rhombohedral perovskite lanthanum aluminate, Ag interstitial migration, path: the lowest for long-range travel, charge +2 by HSE06 hybrid DFT (remark: rough, as the host's stress is far from linear; the supercell may bias an open shell's anisotropy; depends on the cell's size; not checked against measurements) → strain derivative of the migration barrier for biaxial strain in the (001) plane (tensile positive) -84 meV/%, smallest signed change in migration barrier per unit tensile strain over all orientations, uniaxial stress along [100] -101 meV/%, maximum strain derivative of the migration barrier over orientations, uniaxial stress along [100] (tensile strain positive) 71 meV/%
bixbyite In2O3 in Ia-3, Ni migration by the interstitial mechanism, path: the lowest for long-range travel, charge +2 by r2SCAN meta-GGA (remark: the supercell may bias an open shell's anisotropy; not checked against measurements) → strain derivative of the migration barrier for biaxial strain in the (001) plane (tensile positive), minimum over orientations -116 meV/%, strain derivative of the migration barrier for biaxial strain in the (001) plane (tensile positive), maximum over orientations -27 meV/%, smallest signed change in migration barrier per unit tensile strain over all orientations, uniaxial stress along [110] -69 meV/%, maximum strain derivative of the migration barrier over orientations, uniaxial stress along [110] (tensile strain positive) 35 meV/%
monoclinic ZrO2 in P21/c, Ag migration by the interstitial mechanism, path: the lowest for long-range travel, charge +2 by r2SCAN meta-GGA (remark: a rival form or path lies close; the supercell may bias an open shell's anisotropy; not checked against measurements) → strain derivative of the migration barrier for biaxial strain in the (001) plane (tensile positive) -41 meV/%, dE_m/dε (uniaxial stress ∥ [100], tensile ε > 0) -50 meV/%
θ-alumina, Fe interstitial migration, path: the lowest for long-range travel along one line, charge +3 by HSE06 hybrid DFT (remark: a rival form or path lies close; the supercell may bias an open shell's anisotropy; not checked against measurements) → strain derivative of the migration barrier for biaxial strain in the (001) plane (tensile positive) -26 meV/%, dE_m/dε (uniaxial stress ∥ [100], tensile ε > 0) 0 meV/%
wurtzite gallium nitride, Mo interstitial migration, path: the lowest for long-range travel within one plane, charge +2 by DFT (PBEsol) (remark: a rival form or path lies close; the supercell may bias an open shell's anisotropy; not checked against measurements) → strain derivative of the migration barrier for biaxial strain in the (001) plane (tensile positive) -8 meV/%, smallest signed change in migration barrier per unit tensile strain over all orientations, uniaxial stress along [100] -32 meV/%, maximum strain derivative of the migration barrier over orientations, uniaxial stress along [100] (tensile strain positive) 21 meV/%
wurtzite ZnO in P63mc, Fe migration by the interstitial mechanism, path: the lowest for long-range travel within one plane, charge +2 by DFT (PBEsol) (remark: a rival form or path lies close; the supercell may bias an open shell's anisotropy; not checked against measurements) → strain derivative of the migration barrier for biaxial strain in the (001) plane (tensile positive) 1 meV/%, smallest signed change in migration barrier per unit tensile strain over all orientations, uniaxial stress along [100] -7 meV/%, maximum strain derivative of the migration barrier over orientations, uniaxial stress along [100] (tensile strain positive) 4 meV/%